Simulation summary

Q: What does r2SCAN meta-GGA give for Mg2CrIr5B2 in P4/mbm?
A: The magnesium electric field gradient (EFG) asymmetry parameter is 0.16.

Q: What does r2SCAN meta-GGA give for MgZnS2 in Cm?
A: The root mean square displacement (RMSD) of Mg along the crystallographic a axis at 298 K is 0.109 Å, the √⟨u_b²⟩ of Mg at 298 K is 0.109 Å, the Mg c-axis RMS displacement at 298 K is 0.109 Å, the root mean square displacement (RMSD) of Zn along the crystallographic a axis at 298 K is 0.107 Å, the √⟨u_b²⟩ of Zn at 298 K is 0.109 Å and the Zn c-axis RMS displacement at 298 K is 0.110 Å.

Task: estimate the r2SCAN+rVV10 with HSE06 band edges result for manganese incorporated on the magnesium sublattice in Mg1 Te3 Zn2 in Cc (Δμ at the growth limit of lowest defect ΔHf).
Answer: E_form (EF at midgap) 0.05 eV

Q: What does r2SCAN+rVV10 shifted to the HSE06 gap give for ordered In0.5Al0.5F2 in C2/m?
A: The Vd is 5.6.

Task: estimate the r2SCAN+rVV10 shifted to the HSE06 gap result for Mn1 Se4 Sr1 Y1 in P21/m.
Answer: real refractive index (589 nm) 2.33

Task: estimate the r2SCAN with spin–orbit coupling result for Mn1 Zn2 in I4/mmm.
Answer: manganese orbital moment m_orb for S ∥ c 0.006 μ_B and m_orb(Mn) for M ∥ a 0.009 μ_B

Q: What does r2SCAN with HSE06 band edges give for a scandium self-interstitial in scandium orthoaluminate perovskite (remark: further charges may be stable)?
A: The E(2+/3+) - E_VBM is 4.68 eV, the E_CBM - E(2+/3+) is 1.89 eV and the E_CBM - E(+/2+) is 1.68 eV.

Task: estimate the r2SCAN meta-GGA result for Hf1 Pd1 Pt1 Rh1 in Pmmm.
Answer: EFG tensor eigenvalue Vzz for Hf -3.32 ×10²¹ V/m², hafnium electric field gradient (EFG) asymmetry parameter 0.60, magnitude of the Hf quadrupole coupling constant 270 MHz and highest pure quadrupole resonance frequency of hafnium 55.7 MHz

Task: estimate the r2SCAN meta-GGA result for Fe1 Ga12 Mn1 in Pm.
Answer: EFG tensor eigenvalue Vzz for Mn 3.16 ×10²¹ V/m², manganese electric field gradient (EFG) asymmetry parameter 0.18, magnitude of the Mn quadrupole coupling constant 25.2 MHz, highest pure quadrupole resonance frequency of manganese 7.51 MHz, EFG tensor eigenvalue Vzz for Fe 3.45 ×10²¹ V/m² and iron electric field gradient (EFG) asymmetry parameter 0.69

Q: What does HSE06 with spin–orbit coupling give for conduction-band electrons in post-perovskite CaPtO3?
A: The Seebeck coefficient at 900 K and a carrier concentration of 1e+18 cm⁻³ is -817 μV K⁻¹, the Seebeck coefficient at 900 K and a carrier concentration of 1e+19 cm⁻³ is -619 μV K⁻¹, the Seebeck coefficient at 900 K and a carrier concentration of 1e+20 cm⁻³ is -421 μV K⁻¹ and the Seebeck coefficient at 900 K and a carrier concentration of 1e+21 cm⁻³ is -228 μV K⁻¹.

Q: What does r2SCAN+rVV10 give for α-Hg3S2Cl2 in I213?
A: The EFG tensor eigenvalue Vzz for Hg is -52.9 ×10²¹ V/m², the mercury electric field gradient (EFG) asymmetry parameter is 0.15, the magnitude of the Hg quadrupole coupling constant is 495 MHz and the highest pure quadrupole resonance frequency of mercury is 248 MHz.

Q: What does r2SCAN meta-GGA give for Al1 B1 Ir2 La1 in Cmcm?
A: The EFG tensor eigenvalue Vzz for Ir is -14.9 ×10²¹ V/m² and the iridium electric field gradient (EFG) asymmetry parameter is 0.08.

Task: estimate the r2SCAN+rVV10 result for Mg4 Mn1 Se1 Te4 in I-4.
Answer: Mg c-axis RMS displacement at 298 K 0.138 Å, r.m.s. amplitude of thermal vibration of Mg transverse to the c-axis at T = 298 K 0.138 Å, Mn c-axis RMS displacement at 298 K 0.140 Å, r.m.s. amplitude of thermal vibration of Mn transverse to the c-axis at T = 298 K 0.137 Å, Te c-axis RMS displacement at 298 K 0.128 Å and r.m.s. amplitude of thermal vibration of Te transverse to the c-axis at T = 298 K 0.128 Å

Q: What does HSE06 hybrid DFT give for rubidium cobalt trifluoride in Cmcm?
A: The calculated minimum vertical gap between the valence and conduction bands is 4.99 eV.

Q: What does GW (G₀W₀@r2SCAN) give for Ag5 Ba2 S6 Y1 in C2/m?
A: The calculated minimum vertical gap between the valence and conduction bands is 2.68 eV, the quasiparticle weight at the valence band maximum is 0.76, the quasiparticle weight at the conduction band minimum is 0.80, the calculated band gap with SOC is 2.68 eV and the calculated spin-orbit-corrected direct band-gap energy is 2.68 eV.

Q: What does r2SCAN+rVV10 give for Ba1 Pd1 Sb1 in P-6m2?
A: The daylight transmittance of a 10 nm film is 42 %.